Calculated properties

Crystal	System	Method	Remark	Change in oxygen K-edge X-ray absorption onset energy from that of the same atom without the defect [eV]	O K-edge XANES centroid shift (same atom, with defect minus without) [eV]
low-density a-InGaZnO<sub>4</sub> model with ρ = 4.75 g·cm⁻³	O atom (neighbours Ga at 1.82 Å (which has 3 O), Zn at 1.94 Å (4 O), In at 2.07 Å (5 O); 2.84 Å from the defect) at an O vacancy (charge 0; the missing O was bonded to 2 In and 1 Ga; nearest metals In at 1.7 Å, Ga at 1.7 Å, In at 1.8 Å, Zn at 3.4 Å and In at 3.8 Å)	r²SCAN with a full core hole	such values missed their lab check; a learned potential made the glass	-0.54	0.14